Computed values

1. the reaction RhCp(CO)2* + H* → Rh(CO)2* + CpH* on Rh(211) precovered with 11.2 H per nm², 1.78 nm² cell: rev-vdW-DF2 (remark: the barrier may be too low, as DFT didn't follow the whole path; DFT didn't follow the whole path) length of the breaking Rh-C bond in the transition state 2.50 Å, C···H distance in the TS geometry (bond making) 1.54 Å, absolute value of the transition-state imaginary frequency, frozen slab 787 cm⁻¹, Bader charge on the adsorbate in the transition state (net) -0.30 e, zero-point energy correction to the forward activation energy -0.03 eV
2. reaction RhCl(CO)* → RhCl* + CO* on Si-terminated MnP-type RhSi(011) (axes b < a < c) precovered with 3.8 Cl per nm², surface cell area 1.58 nm²: rev-vdW-DF2 (remark: the barrier may be too high, as the path starts above the reactants' lowest state; the saddle has no imaginary mode on a rigid slab) length of the breaking Rh-C bond in the transition state 3.26 Å, Bader charge on the adsorbate in the transition state (net) -0.75 e, zero-point energy correction to the forward activation energy -0.02 eV